Computed values

| formula | space group | functional | absorption of a small sphere in water (400 to 700 nm) [μm²/μm³] | absorption of a small sphere in water (700 to 1350 nm) [μm²/μm³] |
|---|---|---|---|---|
| Mg₅ZnGa | P4/mmm, no. 123 | r²SCAN | 8.7 | 2.6 |
| NbNiCu | Immm, no. 71 | r²SCAN | 9.4 | 4.4 |
| Co₂FeGa | P4/mmm, no. 123 | r²SCAN | 10 | 4.2 |
| Ba₃Ca₂Bi₄ | C2/m, no. 12 | r2SCAN+rVV10 | 10 | 1.2 |
| TiAl₂Ge | I4/mmm, no. 139 | r²SCAN | 8.2 | 2.8 |
| Li2PtSi3 | P63/mmc | r²SCAN | 9.2 | 1.6 |
| TaAl₄ | I4/m, no. 87 | r²SCAN | 8.0 | 3.8 |
| RhPd3B2 | Pm | r²SCAN | 19 | 6.5 |
| NbW3Mo8 | Cmmm | r²SCAN | 9.5 | 4.4 |
| CoPt₆Cu | Fm3̄m, no. 225 | r²SCAN | 13 | 2.3 |
| Th₃Tl₅ | Cmcm, no. 63 | r²SCAN | 15 | 4.1 |
| Ca₂IrZn | R3m, no. 160 | r2SCAN+rVV10 | 25 | 9.9 |